CsKAu2Te2 (space group P-3m1) by r²SCAN+rVV10 -> wavelength of the dip in R(λ) 670 nm, reflectivity at the dip wavelength 23 %
TbB$_2$C$_2$ (space group P4/mbm) by DFT (r2SCAN) -> wavelength of the dip in R(λ) 440 nm, reflectivity at the dip wavelength 20 %
Hf9InSn2 (space group P4/mmm) by DFT (r2SCAN) -> wavelength of the dip in R(λ) 390 nm, reflectivity at the dip wavelength 48 %
Cu$_3$ScTe$_4$ (space group P$\bar{4}$3m) by r²SCAN+rVV10 -> wavelength of the dip in R(λ) 710 nm, reflectivity at the dip wavelength 8 %
La$_6$IrAg$_5$ (space group Cmmm) by DFT (r2SCAN) -> wavelength of the dip in R(λ) 670 nm, reflectivity at the dip wavelength 46 %
Sc$_4$GaC$_2$Bi (space group P$\bar{6}$m2) by DFT (r2SCAN) -> wavelength of the dip in R(λ) 400 nm, reflectivity at the dip wavelength 36 %
TaRh$_2$ (space group I4$_1$/amd) by DFT (r2SCAN) -> wavelength of the dip in R(λ) 480 nm, reflectivity at the dip wavelength 58 %
BaSrPtAu (space group P3m1) by DFT (r2SCAN) -> wavelength of the dip in R(λ) 460 nm, reflectivity at the dip wavelength 24 %
Sr$_3$Ag$_4$Sn$_2$ (space group C2/m) by DFT (r2SCAN) -> wavelength of the dip in R(λ) 720 nm, reflectivity at the dip wavelength 53 %
orthorhombic La$_4$Ni$_3$O$_{10}$ (space group Cmce) by r²SCAN+U -> wavelength of the dip in R(λ) 610 nm, reflectivity at the dip wavelength 10 %
In$_4$Sb$_3$P (space group Pmm2) by r²SCAN+rVV10 -> wavelength of the dip in R(λ) 440 nm, reflectivity at the dip wavelength 38 %
Au$_2$BiSb (space group R$\bar{3}$m) by r²SCAN+rVV10 -> wavelength of the dip in R(λ) 610 nm, reflectivity at the dip wavelength 75 %
GdIr$_2$B$_2$ (space group Fddd) by DFT (r2SCAN) -> wavelength of the dip in R(λ) 690 nm, reflectivity at the dip wavelength 38 %
ZrPd$_6$Zn$_5$ (space group Cmmm) by DFT (r2SCAN) -> wavelength of the dip in R(λ) 500 nm, reflectivity at the dip wavelength 52 %
antiperovskite Ni$_3$InN by DFT (r2SCAN) -> wavelength of the dip in R(λ) 620 nm, reflectivity at the dip wavelength 33 %
BaZn2 (space group C2/m) by DFT (r2SCAN) -> wavelength of the dip in R(λ) 520 nm, reflectivity at the dip wavelength 51 %
Au$_3$Sb (space group Pm$\bar{3}$m) by DFT (r2SCAN) -> wavelength of the dip in R(λ) 560 nm, reflectivity at the dip wavelength 64 %
LaMg$_2$Ga$_6$ (space group P6/mmm) by DFT (r2SCAN) -> wavelength of the dip in R(λ) 600 nm, reflectivity at the dip wavelength 55 %
Sc$_6$SiSe$_2$S$_3$ (space group C2/m) by DFT (r2SCAN) -> wavelength of the dip in R(λ) 670 nm, reflectivity at the dip wavelength 23 %
Hf$_4$Ge$_2$CN (space group P$\bar{3}$m1) by DFT (r2SCAN) -> wavelength of the dip in R(λ) 540 nm, reflectivity at the dip wavelength 49 %
Tm$_6$FeSb$_2$ (space group P$\bar{6}$2m) by r²SCAN+rVV10 -> wavelength of the dip in R(λ) 440 nm, reflectivity at the dip wavelength 38 %
TaCr$_4$Al (space group F$\bar{4}$3m) by DFT (r2SCAN) -> wavelength of the dip in R(λ) 570 nm, reflectivity at the dip wavelength 62 %
LaPdAg4 (space group F-43m) by DFT (r2SCAN) -> wavelength of the dip in R(λ) 510 nm, reflectivity at the dip wavelength 47 %
Ca$_2$Zn$_2$Si$_3$ (space group Cmcm) by DFT (r2SCAN) -> wavelength of the dip in R(λ) 560 nm, reflectivity at the dip wavelength 46 %